DFT results

Task: estimate the SevenNet-0 (machine-learned potential) result for Ba₂Cu₂BiSb (P4̄m2).
Answer: formation energy -0.5 eV/atom

Task: estimate the RPA@r²SCAN result for GaBAs₂ (P4̄m2).
Answer: formation energy -0.1 eV/atom

Task: estimate the GGA-PBEsol result for NdPt2Zn3 (P6/mmm).
Answer: formation energy -0.7 eV/atom

Q: What does r²SCAN+rVV10 give for ZrSPo (Pnma)?
A: The formation energy is -1.3 eV/atom.

Task: estimate the HSE result for SnGeSTe (Pm) (remark: doubtful: it includes the strain energy of another functional's geometry).
Answer: formation energy -0.2 eV/atom

Task: estimate the r²SCAN+rVV10 result for HfTa₂S₂Se₄ (P3m1) (remark: doubtful: it includes the strain energy of another functional's geometry).
Answer: formation energy -1.2 eV/atom

Q: What does GAM give for Si₂GeC₃ (Cm) (Cm-ordered, unlike-pair fraction 33%) (remark: doubtful: it includes the strain energy of another functional's geometry)?
A: The formation energy is 0.1 eV/atom.

Task: estimate the GGA-PBEsol result for FeSi₅ (I4/mcm).
Answer: formation energy -0.1 eV/atom